Simulation summary

1. C$_{2}$Ge$_{2}$MoTa$_{3}$ in #156: PBEsol V/N 13.7 Å³ per atom
2. ordered Ta$_{0.5}$Nb$_{0.5}$As$_{2}$ in #8, +3% uniaxial strain along [001]: HISS+SOC V/N 18.0 Å³ per atom
3. AgSn$_{3}$ in #166: r2SCAN+D3(BJ)-ATM V/N 25.4 Å³ per atom
4. CGe$_{3}$Pb$_{4}$ in #115, -3% biaxial strain in the (001) plane: r2SCAN V/N 27.6 Å³ per atom